- SiC [P6_3mc, No. 186], interstitial O atom at the Si-type core of the Frank partial of vacancy character, 4H polytype, b = 1/4[0001], ξ along ⟨11-20⟩, faulted (0001) plane, lowest-energy core among those searched, 12.3 Å line length per defect: HSE06 on r2SCAN geometries (remark: the same calculation in r2SCAN missed its lab check in Si; the clean core has a lower form, which was corrected for) binding energy to the dislocation in charge state 0 (positive = attractive) 5.58 eV